Calculated properties

r2SCAN meta-GGA gives an In atom (bonded to 5 O and 1 H; to 6 O without the defect; 2.23 Å from the defect) at an O vacancy holding one H (charge +1; as H on metal; the missing O was bonded to 2 In and 1 Ga; nearest metals Ga at 2.0 Å, In at 2.1 Å, In at 2.2 Å, In at 3.4 Å and In at 3.6 Å) in amorphous In-Ga oxide (In:Ga = 2:1) (remark: such values missed their lab check, which had only other elements; a learned potential made the glass; includes a lasting rearrangement of the glass; the sign means little, as η is near 1) a quadrupole coupling C_Q of ¹¹⁵In of 112 MHz and a field-gradient asymmetry η of 1.
HSE06 on r²SCAN geometries predicts that an In atom (bonded to 6 O; 3.66 Å from the defect) at interstitial H (charge +1; as a hydroxyl; nearest metals Zn at 2.4 Å, In at 2.6 Å, In at 2.7 Å, In at 3.0 Å and In at 3.1 Å) in amorphous In-Zn oxide (In:Zn = 5:1) (remark: such values missed their lab check, which had only other elements; a learned potential made the glass) has a quadrupole coupling C_Q of ¹¹⁵In of -313 MHz.
r2SCAN meta-GGA predicts that an In atom (neighbours O at 2.03, 2.08, 2.10 and 2.12 Å; nearest metal In at 3.22 Å; 2.25 Å from the defect) at an O vacancy (charge +2; the missing O was bonded to 4 In; nearest metals In at 2.2 Å, In at 2.4 Å, In at 2.7 Å, In at 2.8 Å and In at 3.5 Å) in amorphous oxide with a metal composition of In:Ga:Zn = 10:1:1 (remark: such values missed their lab check, which had only other elements; a learned potential made the glass) has a quadrupole coupling C_Q of ¹¹⁵In of 422 MHz and a field-gradient asymmetry η of 0.74.
r2SCAN meta-GGA gives an In atom (bonded to 4 O; to 5 O without the defect; 2.20 Å from the defect) at an O vacancy (charge +2; the missing O was bonded to 1 In, 1 Ga and 2 Zn; nearest metals In at 2.2 Å, Zn at 2.3 Å, Ga at 2.5 Å, Zn at 2.6 Å and In at 3.6 Å) in amorphous In-Ga-Zn oxide (In:Ga:Zn = 3:2:1) (remark: such values missed their lab check, which had only other elements; a learned potential made the glass; includes a lasting rearrangement of the glass; the sign means little, as η is near 1) a quadrupole coupling C_Q of ¹¹⁵In of 185 MHz and a field-gradient asymmetry η of 0.94.
r2SCAN meta-GGA gives an In atom (bonded to 6 O; 2.78 Å from the defect) at an O vacancy (charge +2; the missing O was bonded to 4 In; nearest metals In at 2.2 Å, In at 2.6 Å, In at 2.7 Å, In at 2.8 Å and In at 3.6 Å) in a-In2O3 (remark: such values missed their lab check, which had only other elements; a learned potential made the glass; includes a lasting rearrangement of the glass) a quadrupole coupling C_Q of ¹¹⁵In of 183 MHz and a field-gradient asymmetry η of 0.35.
LAK on r²SCAN geometries gives an In atom (bonded to 6 O; to 5 O without the defect; 2.92 Å from the defect) at interstitial H (charge +1; as a hydroxyl; nearest metals Zn at 2.3 Å, Zn at 2.4 Å, In at 2.7 Å, Zn at 2.9 Å and In at 2.9 Å) in a-In-Zn-O (cation ratio In:Zn = 2:1) (remark: such values missed their lab check, which had only other elements; a learned potential made the glass) a quadrupole coupling C_Q of ¹¹⁵In of -167 MHz.